First-principles data

Crystal & System & Functional & Remark & Static permittivity perpendicular to c (at fixed strain) & Static permittivity along c (at fixed strain) \\
\hline
wurtzite Al0.75Sc0.25N with substitutional Zn on 12.5% of cations, charge-compensated by N vacancies on 4.17% of the N sublattice & zero pressure, one Al30Sc12Zn6N46 SQS & LDA & - & 9.99 & 14.63 \\
Ca-doped wurtzite ZnO with Ca on 8.33% of cation sites & (0001) film, biaxial strain ε = 0%, one quasi-random cation arrangement in a Zn44Ca4O48 cell & r2SCAN+rVV10 & not checked against measurements & 8.54 & 9.66 \\
wurtzite GaN alloyed with Ca and Si at 16.7% and 16.7% of the cation sites, respectively & zero pressure, one Ga32Ca8Si8N48 SQS & r2SCAN+rVV10 & not checked against measurements & 10.68 & 11.89 \\
wurtzite GaN with Y on 4.17% of the cation sites & stress-free, one quasi-random Ga46Y2N48 cell & r2SCAN & not checked against measurements & 9.91 & 11.05 \\
Lu-doped wurtzite AlN with Lu on 8.33% of cation sites & (0001) film, biaxial strain ε = -3%, one quasi-random cation arrangement in an Al44Lu4N48 cell & LDA & not checked against measurements & 8.19 & 9.59 \\
Ga-doped wurtzite AlN with Ga on 66.7% of cation sites & zero pressure, one Ga32Al16N48 SQS & r2SCAN & - & 8.95 & 10.03 \\
wurtzite Al0.67Sc0.33N with Ga on 33.3% of the cation sites & stress-free, one quasi-random Sc16Al16Ga16N48 cell & r2SCAN & - & 10.08 & 12.94 \\
wurtzite AlN with Zr on 6.25% of the cation sites and compensating vacancies on 2.08% of the cation sites & (0001) film at +3% biaxial strain, one quasi-random Al44Zr3N48 cell & r2SCAN & not checked against measurements & 8.93 & 12.50 \\
Y-doped wurtzite AlN with Y on 16.7% of cation sites & zero pressure, one Al40Y8N48 SQS & PBEsol & - & 9.68 & 12.12 \\
wurtzite GaN with Zn on 16.7% of the cation sites and Si on 16.7% of the cation sites & stress-free, one quasi-random Ga32Zn8Si8N48 cell & r2SCAN & not checked against measurements & 10.02 & 10.99 \\
wurtzite GaN with Mg on 25% of the cation sites and Sn on 25% of the cation sites & stress-free, one quasi-random Ga24Mg12Sn12N48 cell & r2SCAN & not checked against measurements & 10.44 & 11.76 \\
wurtzite AlN with 33.3% Sc on the cation sublattice, the Sc atoms filling neighboring basal planes in turn & unstrained Al32Sc16N48 supercell & PBEsol & - & 10.26 & 11.89 \\
wurtzite GaN alloyed with Mg and Ta at 16.7% and 8.33% of the cation sites, respectively & zero pressure, one Ga36Mg8Ta4N48 SQS & HSE06 & not checked against measurements & 9.82 & 11.10 \\
Gd-doped wurtzite Al0.83Sc0.17N with Gd on 4.17% of cation sites & zero pressure, one Al38Sc8Gd2N48 SQS & PBEsol & - & 9.58 & 12.04 \\
wurtzite GaN with La on 8.33% of the cation sites & (0001) film at +3% biaxial strain, one quasi-random Ga44La4N48 cell & PBEsol & not checked against measurements & 12.96 & 13.74 \\
wurtzite polymorph of GaN & film orientation (0001), biaxial strain ε = 0% & r2SCAN+rVV10 & not checked against measurements & 9.54 & 10.54 \\
wurtzite AlN alloyed with Mg and Sn at 25% and 25% of the cation sites, respectively & zero pressure, one Al24Mg12Sn12N48 SQS & r2SCAN+rVV10 & - & 9.15 & 10.80 \\
Gd-doped wurtzite GaN with Gd on 33.3% of cation sites & (0001) film, biaxial strain ε = +1%, one quasi-random cation arrangement in a Ga32Gd16N48 cell & r2SCAN & not checked against measurements & 12.30 & 15.95 \\
wurtzite Al0.67Sc0.33N alloyed with Mg and Si at 8.33% and 8.33% of the cation sites, respectively & zero pressure, one Al24Sc16Si4Mg4N48 SQS & r2SCAN & - & 9.65 & 13.28 \\
wurtzite Al0.75Sc0.25N alloyed with Ca and Zr at 8.33% and 8.33% of the cation sites, respectively & zero pressure, one Al28Sc12Zr4Ca4N48 SQS & LDA & - & 10.51 & 15.85 \\
wurtzite GaN alloyed with Mg and Ta at 4.17% and 2.08% of the cation sites, respectively & zero pressure, one Ga45Mg2TaN48 SQS & LDA & not checked against measurements & 9.93 & 11.11 \\
wurtzite Al0.75Sc0.25N with Ga on 8.33% of the cation sites & (0001) film at -2% biaxial strain, one quasi-random Al32Sc12Ga4N48 cell & r2SCAN & not checked against measurements & 9.00 & 11.04 \\
Be-doped wurtzite ZnO with Be on 8.33% of cation sites & (0001) film, biaxial strain ε = 0%, one quasi-random cation arrangement in a Zn44Be4O48 cell & LDA & not checked against measurements & 9.05 & 9.81 \\
Dy-doped wurtzite GaN with Dy on 33.3% of cation sites & zero pressure, one Ga32Dy16N48 SQS & PBEsol & not checked against measurements & 12.00 & 15.21 \\